Computed values

Formula, Case, Method, Remark, Result
α-cristobalite SiO2(101) with 4.9 single silanols per nm², "C atom (in a molecule with no bond to the surface; bonded to 3 H and N; one of 4 alike) of intact adsorbed W(NtBu)2(NMe2)2, coverage 0.61 per nm²", PBEsol ΔSCF on r2SCAN+rVV10 geometries, "its lab check passed, but had no case like this", "C 1s core ionization energy (relative to the vacuum level of the surface with no adsorbate, calibrated using one experimental peak) 290.77 eV"
pristine Cu(111), "C atom (in C2H6In; bonded to 3 H and In; one of 2 alike) of the adsorbed product of the step InMe3 → InMe2* + Me*, coverage 1.14 per nm²", r2SCAN ΔSCF on r2SCAN+rVV10 geometries, "its lab check passed, but had no case like this; the product may have lower forms", "C 1s binding energy (referenced to the Fermi level, calibrated to one measured line) 283.04 eV"
hydroxylated (001) surface of anatase TiO2 with 4.7 terminal OH groups per nm², "C atom (in C11H24N3Zr; bonded to 3 H and N; one of 6 alike) of reacted ZrCp(NMe2)3 (turned into C11H24N3Zr (with H from the slab, on O)), coverage 0.78 per nm²", PBEsol ΔSCF on r2SCAN+rVV10 geometries, "its lab check passed, but had no case like this; the real surface's full reconstruction is left out; other products may be lower", "C 1s core ionization energy (relative to the vacuum level of the surface with no adsorbate, calibrated using one experimental peak) 290.64 eV"
"hydroxylated (-111) surface of monoclinic HfO2 (2.3 terminal OH/nm², 2.3 bridging OH/nm², 2.3 H2O/nm²)", "C atom (in C12H33HfN4; bonded to 2 H, N and C; one of 4 alike) of reacted Hf(NEtMe)4 (turned into C12H33HfN4 (with H from the slab, on Hf and O)), coverage 0.76 per nm²", PBEsol ΔSCF on r2SCAN+rVV10 geometries, "its lab check passed, but had no case like this; other products may be lower", "C 1s core ionization energy (relative to the vacuum level of the surface with no adsorbate, calibrated using one experimental peak) 290.48 eV"